Calculated properties

crystal, symmetry, system, theory, remark, result
Ca2CrO3Br, "P4/nmm, tetragonal", -, HSE12, not the ground state, magnetic moment 0.4 μB per atom
SnH3BrClF, "Pnma, orthorhombic", -, r2SCAN+rVV10, -, volume 21 Å³ per atom
K2Zn3Cd5P2As4, "Fmm2, orthorhombic", -, DFT (PBEsol), -, volume 23 Å³ per atom
HfZr2TiS8, "C222, orthorhombic", -, MS1, -, calculated smallest direct gap 0.609 eV
Zn2HgTe3, "P1, triclinic", under uniaxial strain of -1.2% in the [001] direction, r2SCAN meta-GGA, -, longest distance from Hg to its first shell of neighbours 3.208 Å; mean transverse strain 0.465 %
Ta7In, "Cmmm, orthorhombic", -, PET-OMat-S (machine-learned potential), -, shear modulus (Hill average) 64.70 GPa; Young's modulus (Hill average) 171.5 GPa; Poisson's ratio (Hill average) 0.326; longitudinal speed of sound in a polycrystal 4.036 km/s; transverse speed of sound in a polycrystal 2.053 km/s; elastic Debye temperature 258.1 K
Mg2RuFeO6, "R3, rhombohedral", "ordered, space group R3, 54% unlike pairs", MGGAC, doubtful, magnetic moment 0.8 μB per atom
SnSbSe, "Pnna, orthorhombic", -, DFT-LDA, -, calculated band gap 0.8 eV